LaO8P2Y (P-3m1)
functional: DFT-HSE06
theoretical least direct gap: 6.09 eV
theoretical band gap with spin-orbit coupling: 6.08 eV

As2Cu4K (R-3m)
functional: DFT-r2SCAN
unscreened plasma energy of free electrons: 4.00 eV
least unscreened plasma energy over polarisations: 0.39 eV
lowest plasmon: 1.48 eV
width of clear window above plasmon: 0.00 eV
sunlight absorbed by an opaque piece: 55 %
daylight through a 10 nm film: 38 %

vacancy-ordered double perovskite rubidium hexachlorotitanate(IV)
functional: r2SCAN+rVV10
mean Bader basin volume (Rb): 26.4 Å³
mean Bader basin volume (Ti): 8.1 Å³
mean Bader basin volume (Cl): 29.6 Å³

As2Pd5Sr2 (P4/mmm)
functional: DFT-r2SCAN
density: 7.90 g/cm³

Rb4Br3F (P2/c)
functional: r2SCAN+rVV10
formation energy: -2.16 eV/atom

P2Ru4Zn (Pnma)
functional: DFT-r2SCAN
volume: 13.3 Å³/atom

FeRhIrPd (P4mm)
functional: DFT-r2SCAN
elastic constant (C11): 417 GPa
elastic constant (C12): 111 GPa
elastic constant (C13): 180 GPa
elastic constant (C33): 324 GPa
elastic constant (C44): 131 GPa
elastic constant (C66): 85.2 GPa

Al3Mg2Pt (P6_3/mmc)
functional: DFT-r2SCAN
unscreened plasma energy of free electrons: 5.23 eV
least unscreened plasma energy over polarisations: 4.90 eV
lowest plasmon: 16.52 eV
sunlight absorbed by an opaque piece: 37 %
daylight through a 10 nm film: 15 %
width of hyperbolic range: 0.00 eV